Calculated properties

PBE0-D3(BJ) run on gaseous RuCl2(CO)3 finished: shortest bond length from the central Ru to a ligand C atom = 1.822 Å, max. Ru-C bond length in the coordination sphere of the central Ru = 1.912 Å, Ru–Cl(ligand) bond length at the Ru centre = 2.313 Å, IAO partial charge of the central Ru atom = 0.72 e, q(Ru) from Bader analysis, central atom = 1.07 e
ωB97X-D3(BJ) run on gaseous Ru(CO)3(PF3)⁻, doublet, anion of: tricarbonyl(trifluorophosphine)ruthenium finished: shortest center-to-ligand Ru-C distance = 1.880 Å, largest Ru–C separation between centre and ligand = 1.917 Å, R_Ru–P = 2.140 Å, θ_min(C–Ru–C) = 97 degrees, largest angle subtended at Ru by two C atoms = 151 degrees, smallest ∠(C–Ru–P) = 98 degrees
ωB97X-D3(BJ) run on gaseous Ru(CO)3(NCMe)⁻, doublet, anion of: (acetonitrile)tricarbonylruthenium finished: shortest center-to-ligand Ru-C distance = 1.861 Å, largest Ru–C separation between centre and ligand = 1.877 Å, R_Ru–N = 2.087 Å, θ_min(C–Ru–C) = 95 degrees, largest angle subtended at Ru by two C atoms = 120 degrees, smallest ∠(C–Ru–N) = 100 degrees
ωB97X-D3(BJ) run on gaseous RuCpEt(CO)2, name: dicarbonyl(cyclopentadienyl)(ethyl)ruthenium finished: shortest center-to-ligand Ru-C distance = 1.862 Å, largest Ru–C separation between centre and ligand = 2.262 Å, θ_min(C–Ru–C) = 87 degrees, largest angle subtended at Ru by two C atoms = 92 degrees, ∠(C–Ru–Cp)_min = 120 degrees, largest C–Ru–cyclopentadienyl angle = 130 degrees